Computed values

| crystal | space group | system | functional | energy of formation [eV per atom] |
|---|---|---|---|---|
| Mg2Ga2O3 | Cm | - | r2SCAN | -1.95 |
| orthorhombic SrYGaTe₄ | Pnma | - | r2SCAN | -1.31 |
| triclinic FeTa₂S₆ | P1̄ | non-spin-polarized | r²SCAN+rVV10 | -0.96 |
| orthorhombic CoIrO₃ | Pmn2₁ | - | r²SCAN+U | -1.11 |
| monoclinic Y₈Si | C2/m | - | r2SCAN | -0.18 |
| monoclinic NiFeVO₅ | C2/c | - | r²SCAN+U | -1.86 |
| triclinic Cu₃NiO₆ | P1 | - | r²SCAN+U | -0.68 |
| monoclinic Cs₂PtI₄Cl₂ | C2/m | - | r2SCAN | -1.11 |
| tetragonal Fe₃CoAl₄ | P4/mmm | - | r2SCAN | -0.27 |
| tetragonal CrNbVO₆ | P4₂nm | - | r²SCAN+U | -2.65 |
| orthorhombic MgCdSi | Pnma | - | r2SCAN | 0.06 |
| orthorhombic MnGeS₃ | C222₁ | - | r²SCAN+rVV10 | -0.67 |
| monoclinic Ni₇Fe₂₂O₄₀ | P2 | - | r²SCAN+U | -1.61 |
| cubic ScFeOs₂ | Fm3̄m | - | r2SCAN | 0.02 |
| monoclinic VMo₂N₃ | P2₁/m | non-spin-polarized | r2SCAN | -0.78 |
| hexagonal LaCuAl | P6̄2m | - | BEEF-vdW | -0.39 |